DFT results

compound  space group  case  functional  formation energy E_f [eV]
ordered BiSbSe0.5Te2.5  C2/m  neutral F in an interstitial position, 30-atom supercell, referenced to the pure elements  PET-MAD-S 1.6+D3(BJ) (machine-learned potential)  -2.3